1. Ga$_3$Mn (P4$_2$/mnm, no. 136): r²SCAN elastic constant (C11) 147 GPa, elastic constant (C12) 39.9 GPa, elastic constant (C13) 59.4 GPa, elastic constant (C33) 118 GPa, elastic constant (C44) 73.9 GPa, elastic constant (C66) 73.8 GPa